Calculated properties

| compound | case | functional | distance between the Al-Ga neighbours that the load stretches most (at 0% strain) [Å] | radius of the largest void, to the nearest nucleus (at 0% strain) [Å] |
|---|---|---|---|---|
| Ga substituting for Al at the Σ7 (321)[-111] symmetric tilt grain boundary in fcc Al | 52-site bicrystal (narrowest width 4.9 Å, GBs 14 Å apart) with one Ga per 0.30 nm² of GB, stretched normal to the GB plane at 0 K with the lateral cell vectors frozen, strain defined with respect to the clean GB cell's length | r2SCAN | 2.70 | 2.1 |